Relaxed structures from a DFT study of Ge on Si's site next to Zr on Si's site in SiO2 (P3221)

They can include metastable forms and reference structures, such as a clean host or a free molecule. Learned potentials proposed many of the starting structures, and made any amorphous part.

A periodic cell (GeO96Si46Zr, charge -1, net moment 1 μB), relaxed in HSE06:
144
Lattice="-12.2981 4.2602 0 -2.4596 -12.7805 0 7.3788 4.2602 10.8321" pbc="T T T"
Si -6.033 -10.547 0.017
Si -8.505 -6.312 0.027
Si -11.031 -1.974 0.001
Ge -13.452 -5.66 0.115
Si -8.532 2.121 0.133
O -11.78 -6.648 0.325
O -2.243 -5.964 0.536
O -4.586 -10.29 0.64
O -7.034 -6.009 0.609
O -4.636 -1.776 0.635
O -11.94 2.466 0.627
O -9.599 -1.726 0.691
O -7.03 2.314 0.68
O -4.623 -6.789 1.09
O -7.119 -2.478 1.139
O -2.145 -2.466 1.143
O -12.101 -2.431 1.119
O -4.548 1.689 1.182
O -9.366 -6.867 1.268
O -9.51 1.506 1.273
O -2.071 -10.848 1.372
Si -10.925 -6.711 1.681
Si -1.281 -6.469 1.731
Si -3.584 -10.697 1.842
Si -6.05 -6.52 1.782
Si -8.565 -2.252 1.809
Si -3.602 -2.233 1.789
Si -10.964 1.94 1.817
Si -6 1.897 1.831
O -1.796 -7.817 2.441
O -9.08 -3.645 2.418
O -6.578 -7.882 2.461
O 0.707 -3.65 2.457
O -4.119 -3.591 2.474
O -6.515 0.53 2.502
O -1.655 0.684 2.454
O -11.359 -7.966 2.589
O -11.026 -5.388 2.643
O -5.956 -5.386 2.928
O -1.22 -5.345 2.892
O 1.432 -1.16 2.934
O -3.511 -1.1 2.93
O -3.689 -9.572 3.012
O -8.464 -1.158 2.988
O -5.927 3.042 2.957
Si -10.098 -4.348 3.455
Si -7.492 -8.57 3.6
Si -2.681 -8.478 3.62
Si -0.226 -4.294 3.592
Si -5.063 -4.234 3.61
Si -7.524 -0.021 3.628
Si -2.566 0.023 3.594
Si -9.959 4.232 3.638
O -11.026 -3.237 4.17
O -8.453 1.145 4.235
O -8.494 -7.502 4.252
O -3.58 -7.36 4.347
O -6.029 -3.119 4.265
O -1.103 -3.148 4.295
O -3.524 1.101 4.307
O 1.391 1.118 4.256
O -9.207 -5.037 4.609
O -1.693 -9.153 4.71
O 0.715 -4.997 4.694
O -1.583 -0.608 4.705
O -4.132 -4.842 4.774
O -6.622 -0.616 4.815
O -4.098 3.606 4.768
O -9.109 3.603 4.855
Si 1.255 -6.374 5.331
Si -8.598 -6.328 5.343
Si -6.077 -1.996 5.43
Si -1.096 -1.973 5.396
Si -8.539 2.223 5.434
Si 1.291 2.263 5.384
Si -3.659 -6.211 5.473
Si -3.62 2.23 5.451
O -9.57 -1.888 5.938
O -7.147 -6.019 5.963
O 0.371 -1.778 6.022
O -4.596 -1.739 6
O -2.195 -5.989 6.107
O -7.084 2.47 6.066
O -2.185 2.466 6.134
O 2.734 2.527 6.056
O 0.262 -6.826 6.521
O -7.116 5.992 6.54
O -4.696 -6.645 6.622
O 2.772 -2.569 6.589
O -7.09 -2.445 6.599
O -2.094 -2.367 6.583
O -4.647 1.737 6.595
O 0.29 1.774 6.552
Si -6.194 -6.461 7.204
Si -1.16 -6.528 7.216
Si 1.331 -2.253 7.233
Si -8.573 -2.187 7.184
Si -3.576 -2.187 7.173
Si -6.1 1.98 7.247
Si 3.75 2.027 7.207
Si -1.136 1.992 7.26
O -4.033 -3.562 7.825
O -4.204 4.879 7.779
O -1.695 -7.895 7.871
O 3.27 -7.82 7.889
O 0.791 -3.612 7.899
O -6.645 0.634 7.934
O 3.223 0.672 7.893
O -1.596 0.617 7.954
O 3.626 -5.205 8.207
O 1.363 -1.082 8.344
O -3.561 -1.042 8.314
O 3.887 3.156 8.347
O -6.267 -5.379 8.372
O -1.021 -5.426 8.378
O -6.027 3.122 8.382
O -1.06 3.114 8.41
Si 2.361 -8.5 9.022
Si -0.12 -4.279 9.046
Si 4.477 -4.062 8.976
Si 2.249 0.075 9.029
Si -5.076 4.267 8.985
Si -0.154 4.277 9.047
Si -2.597 -0.004 9.059
Zr -5.25 -3.959 9.294
O 3.57 -2.751 9.346
O -6.413 -2.452 9.533
O 1.288 1.232 9.61
O 1.396 -7.399 9.685
O -1.075 -3.159 9.69
O -3.524 1.136 9.712
O -6.001 5.39 9.673
O -1.117 5.386 9.689
O -4.109 3.653 10.122
O 0.795 -4.91 10.214
O -1.734 -0.698 10.233
O 5.765 3.639 10.165
O 0.791 3.699 10.222
O 3.1 -0.457 10.293
O 4.975 -4.423 10.441
O -4.194 -4.993 10.571
Si 3.665 -1.909 10.734
Si 1.278 2.292 10.828
Si 6.265 2.257 10.821

A periodic cell (GeO96Si46Zr), relaxed in HSE06:
144
Lattice="-12.2981 4.2602 0 -2.4596 -12.7805 0 7.3788 4.2602 10.8321" pbc="T T T"
Si -8.533 -6.259 0.014
Si -11.046 -2.044 0.009
Ge -13.538 -5.986 0.106
Si -8.495 2.187 0.086
O -4.557 -10.214 0.621
O -2.216 -5.981 0.642
O -11.879 -5.914 0.576
O -4.628 -1.797 0.636
O -11.95 2.425 0.589
O -6.999 2.357 0.636
O -7.088 -5.982 0.662
O -9.594 -1.79 0.652
O -4.647 -6.748 1.146
O -7.107 -2.489 1.139
O -2.149 -2.517 1.126
O -9.519 -6.765 1.187
O -12.069 -2.519 1.164
O -9.494 1.644 1.236
O -4.521 1.723 1.152
O -2.125 -10.812 1.474
Si -10.983 -6.488 1.797
Si -6.087 -6.492 1.818
Si -1.226 -6.512 1.802
Si -8.557 -2.255 1.793
Si -3.6 -2.267 1.789
Si -5.985 1.907 1.794
Si -10.974 1.951 1.796
Si -3.672 -10.668 1.893
O -1.781 -7.882 2.449
O -11.583 -7.845 2.411
O 0.768 -3.669 2.442
O -1.736 0.696 2.426
O -6.614 -7.869 2.464
O -9.049 -3.635 2.454
O -4.113 -3.623 2.492
O -6.507 0.537 2.456
O -8.48 -1.122 2.938
O -3.519 -1.13 2.931
O 1.363 -1.142 2.912
O -5.952 3.042 2.929
O -10.927 -5.385 2.974
O -5.996 -5.368 2.97
O -1.11 -5.41 2.979
O -3.739 -9.561 3.063
Si -7.554 -8.553 3.582
Si -2.688 -8.484 3.645
Si -9.968 -4.265 3.616
Si -0.152 -4.282 3.613
Si -5.072 -4.233 3.639
Si -7.53 0.002 3.585
Si -2.613 0.02 3.592
Si -10.025 4.273 3.573
O -8.609 -7.481 4.164
O -8.449 1.179 4.184
O -3.566 -7.325 4.317
O -10.873 -3.132 4.305
O -6.013 -3.092 4.282
O -1.058 -3.119 4.252
O -3.559 1.118 4.289
O 1.333 1.12 4.264
O -1.718 -9.153 4.747
O -9.016 -4.932 4.731
O -1.595 -0.585 4.684
O -9.072 3.653 4.717
O -4.174 -4.855 4.825
O 0.797 -4.898 4.763
O -6.661 -0.602 4.793
O -4.169 3.632 4.764
Si -8.585 -6.362 5.323
Si 1.329 -6.256 5.444
Si -6.064 -1.949 5.422
Si -1.085 -1.949 5.361
Si -8.535 2.281 5.36
Si -3.648 2.259 5.428
Si 1.265 2.254 5.405
Si -3.647 -6.223 5.483
O -7.074 -6.28 5.862
O 0.368 -1.73 6.009
O -4.581 -1.631 5.968
O -7.082 2.541 6.003
O -2.188 -5.983 6.115
O -9.522 -1.736 6.109
O -2.203 2.516 6.088
O 2.719 2.505 6.054
O 2.784 -2.494 6.539
O -2.091 -2.365 6.538
O -7.111 5.999 6.525
O -4.642 -6.758 6.643
O 0.293 -6.743 6.58
O -7.022 -2.429 6.639
O -4.66 1.757 6.58
O 0.26 1.767 6.567
Si -6.186 -6.737 7.122
Si -3.576 -2.183 7.109
Si -1.154 -6.497 7.24
Si 1.337 -2.235 7.198
Si -6.13 1.995 7.184
Si -1.183 2.016 7.233
Si 3.752 2.022 7.196
Si -8.497 -2.207 7.268
O -4.101 -3.605 7.614
O -4.188 4.627 7.739
O -6.699 0.613 7.781
O -1.675 -7.876 7.885
O -8.974 -3.619 7.872
O 0.793 -3.602 7.857
O -1.703 0.641 7.885
O 3.244 0.66 7.882
O -6.383 -5.667 8.296
O 3.876 3.162 8.328
O -1.059 -5.379 8.394
O -3.557 -1.148 8.353
O 1.398 -1.114 8.356
O -6.102 3.042 8.412
O -1.081 3.135 8.388
O 3.812 -5.364 8.453
Si 2.377 -8.522 9.007
Zr -5.265 -4.271 9.003
Si -0.117 -4.242 9.028
Si -2.632 -0.016 9.028
Si 2.287 0.048 9.024
Si -7.621 0.134 9.015
Si -5.108 4.166 8.991
Si -0.153 4.277 9.036
O 3.716 -2.952 9.561
O 1.325 1.188 9.628
O -5.993 5.352 9.624
O 1.462 -7.376 9.666
O -1.056 -3.124 9.697
O -6.386 -2.861 9.672
O -3.59 1.089 9.694
O -1.108 5.404 9.68
O 0.821 -4.884 10.173
O -1.692 -0.639 10.18
O 3.178 -0.521 10.244
O -4.172 3.587 10.167
O 5.752 3.593 10.154
O 0.784 3.669 10.203
O -6.693 -0.219 10.297
O -4.108 -4.915 10.412
Si 1.37 -6.252 10.815
Si 3.706 -1.93 10.818
Si 6.252 2.203 10.792
Si 1.288 2.271 10.824
